{"compound": "bare alpha-MoO₃(010)", "system": "ligand transfer O* + SOF2 → O-SOF* + F*, which hands F to a top Mo atom (originally bonded to 6 O), simulation cell with a 1.29 nm² cross-section parallel to the surface", "method": "r2SCAN+rVV10", "remark": "the slab may be too thin", "r(F-Mo) at the TS, bond formed [angstrom]": 2.02, "r(S-O) at the TS, bond formed [angstrom]": 2.01, "r(S-F) at the TS, bond broken [angstrom]": 2.37, "lower bound for the TS imaginary mode (magnitude) [cm^-1]": 205}
{"compound": "regular Si-Si bond with added NH near the interface of Si4O5N2 on Si(001)", "system": "within non-crystalline Si₄O₅N₂, 0.1 Å from interface no. 2", "method": "TASK", "remark": "one site in one model; one charge is only metastable; a lower structure may be missing; the same calculation in HSE06 missed its lab check", "+2/+1 CTL with respect to the VBM of Si [eV]": -0.26}
{"compound": "Ti", "space_group": "P63/mmc", "system": "Cr on Ti's site", "method": "optB86b-vdW on r2SCAN geometries", "magnetic moment on the Cr atom [μ_B]": 2.35}
{"compound": "wurtzite gallium nitride", "space_group": "P6₃mc", "system": "S_N–Mn_Ga complex, charge +1, spin 2, about Cs symmetry, nucleus: Ga with 4 N at 1.93 to 1.96 Å, 3.28 Å from the atom with the most spin, mean of 2 alike", "method": "DD-PBE0 on HSE06 geometries", "CQ(⁶⁹Ga) [MHz]": -5.92, "∫(ρ↑ − ρ↓) dV over the atom's Voronoi cell [electrons]": 0.011}
{"compound": "amorphous In-Ga-Zn-O (In:Ga:Zn = 3:1:1)", "system": "Ga atom (bonded to 4 O; 3.70 Å from the defect) at interstitial H (charge -1; as H on metal; nearest metals Zn at 1.6 Å, In at 2.3 Å, In at 2.6 Å, Zn at 3.7 Å and Ga at 3.7 Å)", "method": "r²SCAN", "remark": "such values missed their lab check; a learned potential made the glass; usually not the lowest form at this charge; includes a lasting rearrangement of the glass", "gallium-71 quadrupolar coupling C_Q [MHz]": -8.6, "EFG asymmetry parameter η": 0.67}
{"compound": "α-cristobalite SiO₂(101) slab bearing 4.9 single silanols (≡Si-OH) per square nanometer of surface", "system": "band of the symmetric N-C stretch of CH3 bonded to N (the lower in wavenumber of 2 such; one mode per cell) at the reacting site after the step Al-O-H* + Hf(NMe2)4 → Al-O-Hf(NMe2)3* + HNMe2 (earlier: AlMe3 monomer binds at O-H and loses Me as CH4, then H2O replaces the grafted group's Me with OH, releasing CH4 (twice)), cell covering 1.6 square nanometres", "method": "r2SCAN+rVV10", "remark": "not checked against measurements; the product may have lower forms", "infrared intensity per cell for polarization perpendicular to the surface [km/mol]": 5.4}
{"compound": "H-terminated Ge(100)-(2×1) (one H per dimer atom)", "system": "band of the N-C stretch of CH3 bonded to N (mixed with the N-C stretch of CH2 bonded to C and N; C-C stretch of CH3 bonded to C; the higher in wavenumber of 2 such; 2 modes per cell) at the reacting site after the step Ge-H* + Hf(NEtMe)4 → Ge-Hf(NEtMe)3* + HNEtMe, cell covering 1.3 square nanometres", "method": "PBEsol", "remark": "not checked against measurements; the product may have lower forms; rough, from few k-points", "IR intensity per cell summed over both in-plane directions [km/mol]": 40}
{"compound": "rutile titanium dioxide", "space_group": "P4₂/mnm", "system": "Mo_Ti defect, total magnetization (μB): 0 for q = +2, 1 for q = +1", "method": "HSE06", "remark": "depends on the cell's size; the host also self-traps holes; such energies were too low in their lab check", "vertical photoluminescence energy for hole capture at charge +1 [eV]": 1.15, "vertical photoionization energy for hole emission from charge state +2 [eV]": 3.32}